1. orthorhombic La2PdAg3 [Pmm2]: r2SCAN mean Bader basin volume (La) 23.2 Å³, mean Bader basin volume (Pd) 24.7 Å³, mean Bader basin volume (Ag) 24.8 Å³
2. tetragonal Pd4Cu5Au [P4/mmm]: r2SCAN unscreened plasma energy of free electrons 5.77 eV, least unscreened plasma energy over polarisations 5.69 eV, plasmonic quality −ε1/ε2 at 633 nm 0.53, sunlight absorbed by an opaque piece 34 %, daylight through a 10 nm film 27 %, width of hyperbolic range 0.00 eV
3. trigonal InRh2Te3 [P-3m1]: r2SCAN states at the Fermi level 0.64 per eV per atom
4. monoclinic Li5VO4F [Cc]: r²SCAN+U shifted to the HSE06 gap onset of direct absorption at 1 per μm 3.13 eV, calculated onset above band gap 0.12 eV, onset of direct absorption at 10 per μm 5.93 eV, direct absorption at 589 nm 0.00 per μm, efficiency of an ideal solar cell 0.5 μm thick by direct absorption 1.6 %
5. triclinic C7H10FO7PS [P-1]: r²SCAN+rVV10 electron mass (along c) 13 m_e, electron mass (at 19° from a) 16 m_e
6. trigonal MnFe [P-3m1]: r2SCAN formation energy 0.18 eV per atom
7. tetragonal K3TlI4 [I4/mmm]: r²SCAN+rVV10 energy above hull 5 meV/atom, cohesive energy 2.81 eV/atom, density 4.03 g/cm³, formation energy with spin-orbit coupling -1.414 eV/atom
8. monoclinic KTl2GaI4 [P2/m]: r²SCAN+rVV10 shifted to the HSE06 gap refractive index at 589 nm (at 9° from a) 2.45, refractive index at 589 nm (along b) 2.46, refractive index at 589 nm (nearly perpendicular to the ab plane) 2.48
9. orthorhombic CaLaPdZn [Amm2]: r2SCAN formation energy -0.55 eV per atom
10. rhombohedral PtF3 [R-3]: r2SCAN magnetisation 0.22 T; vs expt.: saturation moment per atom 0.2 μB (LiSbF6 type, 4.2 K, magnetization vs 1/H)
11. SrPt2In2 [I4/mmm]: r2SCAN volume 23.1 Å³ per atom
12. MoOCl3 [P21/c]: r²SCAN+U+rVV10 nearest neighbours (Mo–O) 1.65 Å, nearest neighbours (Mo–Cl) 2.29 Å